| Crystal | Case | Theory | Remark | Result |
|---|---|---|---|---|
| monoclinic CuAl (101̄)/cubic AlP (100) junction | - | r2SCAN+rVV10 | - | closest atomic contact across the interface 2.29 Å; potential step due to the interface dipole -0.02 eV |
| As substituting for Ge or Si at the Ti₅Si₃(0001)/Si₀.₅Ge₀.₅(111) interface | 0.63×10¹⁴/cm² | DFT-r2SCAN | another sort of site lies lower; the contact is strongly strained; the reference site may not be converged; an idealized interface; this method failed its lab check | energy of segregation to the interface from within Si₀.₅Ge₀.₅ -1.36 eV; energy of segregation to the interface from within Ti₅Si₃ -0.27 eV |
| Rh (111)/polar orthorhombic hafnia-structured ZrO₂ (210) interface | - | r2SCAN+rVV10 | this method failed a lab check: a work of adhesion's change between two substrates | work of separation W_sep 1.38 J m-2; min(W_sep, 2γ_metal) 1.38 J m-2; θc 119 degrees |
| GdB₂/α-Ga₂O₃ (0001) contact | - | r2SCAN with HSE06 band edges | this method failed its lab check; 4f levels left out | n-SBH 0.10 eV; p-SBH 4.52 eV |
| Ru (0001)/rutile-structured SiO₂ (110) interface | - | r2SCAN+rVV10 | this method failed a lab check: a work of adhesion's change between two substrates | work of separation W_sep 1.33 J m-2; min(W_sep, 2γ_metal) 1.33 J m-2; θc 126 degrees |
| R3m InGaZnO4(11-20) on I-42d CuPN2(100) | - | r2SCAN+rVV10 | - | work of separation W_sep 2.10 J m-2; closest atomic contact across the interface 1.56 Å; potential step due to the interface dipole -0.67 eV |
| GaSb/In₀.₁₈₇₅Al₀.₈₁₂₅As₀.₁₂₅Sb₀.₈₇₅ heterostructure, coherently strained to (001)-oriented GaSb | - | HSE06 with spin–orbit coupling | - | barrier height for electrons going from the first layer to the second layer 0.441 eV; barrier height for holes going from the first layer to the second layer 0.379 eV; calculated Eg(first layer) 0.589 eV; calculated Eg(second layer) 1.409 eV |
| Ni3Si on Si(001), with segregated N | - | DFT-r2SCAN | - | interfacial energy 0.48 J m-2 |